First-principles data

RuAlBiO₆ [P4₂nm, no. 102] | r2SCAN | electron density of states mass 0.45 m_e | effective density of conduction states at 300 K 7.7e+18 per cm³ | distance to the next conduction band of its spin 0.04 eV | hole mass 1.5 m_e | hole density of states mass 5.8 m_e | effective density of valence states at 300 K 3.5e+20 per cm³
AlCuCe [P6̄2m, no. 189] | r2SCAN | mean Bader charge (Ce) 1.19 e | mean Bader charge (Cu) -1.34 e | mean Bader charge (Al) 0.15 e